{"compound": "NaCaHfNbO6", "space_group": "F-43m", "system": "on the lattice of NaSrHfNbO6", "method": "r2SCAN", "remark": "doubtful", "direction-averaged hole mass mh (harmonic mean) [m_0]": 1.474}
{"compound": "ordered Ga₀.₂In₀.₆Al₀.₂N", "space_group": "#160", "method": "r2SCAN+D3(BJ)-ATM", "direction-averaged hole mass mh (harmonic mean) [m_0]": 0.235}
{"compound": "SiGeS4", "space_group": "I-4", "system": "-3% biaxial strain in the (100) plane, other dimensions held", "method": "MS1", "remark": "doubtful", "direction-averaged hole mass mh (harmonic mean) [m_0]": 1.144}
{"compound": "TiHfBiKO₆", "space_group": "#216", "method": "TASK", "remark": "doubtful", "direction-averaged hole mass mh (harmonic mean) [m_0]": 1.532}
{"compound": "C₆H₆INO", "space_group": "#4", "system": "at 1.5 GPa", "method": "LDA", "direction-averaged hole mass mh (harmonic mean) [m_0]": 1.351}
{"compound": "CuSrSF", "space_group": "#129", "method": "PBEsol+D3(BJ)", "remark": "doubtful", "direction-averaged hole mass mh (harmonic mean) [m_0]": 0.832}
{"compound": "reidite (ZrSiO₄)", "method": "PBEsol", "direction-averaged hole mass mh (harmonic mean) [m_0]": 1.471}
{"compound": "ordered PbMo₀.₅W₀.₅O₄", "space_group": "#82", "method": "AM05", "direction-averaged hole mass mh (harmonic mean) [m_0]": 1.500}
{"compound": "C₆N₆O₃", "space_group": "#4", "system": "at 2 GPa", "method": "GLLB-SC", "remark": "doubtful", "direction-averaged hole mass mh (harmonic mean) [m_0]": 4.132}
{"compound": "C₄H₈N₁₀O₈", "space_group": "#2", "system": "+3% biaxial (001) strain at constant perpendicular cell length", "method": "HSE06+D3(BJ)", "remark": "doubtful", "direction-averaged hole mass mh (harmonic mean) [m_0]": 7.666}
{"compound": "LiNbO3-type TiMgO₃", "system": "+2% biaxial (0001) strain at constant perpendicular cell length", "method": "r2SCAN", "direction-averaged hole mass mh (harmonic mean) [m_0]": 2.261, "strain energy Es [meV/atom]": 11.17, "mean in-plane stress σ∥ (positive = tensile) [GPa]": 8.383}
{"compound": "Ga2BN3", "space_group": "Imm2", "system": "at 5 GPa", "method": "GAM", "direction-averaged hole mass mh (harmonic mean) [m_0]": 0.490}
{"compound": "2H-YCuO2", "space_group": "P63/mmc", "system": "-1.2% biaxial strain in the (10-10) plane", "method": "LDA", "remark": "doubtful", "direction-averaged hole mass mh (harmonic mean) [m_0]": 1.542}
{"compound": "MgZnS2", "space_group": "P3m1", "method": "PBEsol", "direction-averaged hole mass mh (harmonic mean) [m_0]": 0.513}
{"compound": "SnGeS2Se2", "space_group": "Cm", "method": "AK13", "remark": "doubtful", "direction-averaged hole mass mh (harmonic mean) [m_0]": 0.890}
{"compound": "ordered Mg₀.₅Cd₀.₅Sn₂O₃", "space_group": "#6", "method": "r2SCAN", "remark": "doubtful: the gap is so narrow that the bands may be inverted", "direction-averaged hole mass mh (harmonic mean) [m_0]": 1.280}